decomposition of surface-bound CH2CHCHCH2 to surface-bound CH2CHCHCH and hydrogen adatom on Ru(10-15) | optB88-vdW//rev-vdW-DF2 (remark: not checked against measurements) | reaction energy (each species adsorbed separately) 0.47 eV
C6H6 on the γ-TiAl(110) surface terminated by Al | r²SCAN+rVV10//rev-vdW-DF2 (remark: the same calculation in rev-vdW-DF2 missed its lab check; the slab's lower magnetic state isn't used) | adsorption energy (negative if bound) -0.50 eV | formation energy (against CH4(g) and H2(g)) 6.77 eV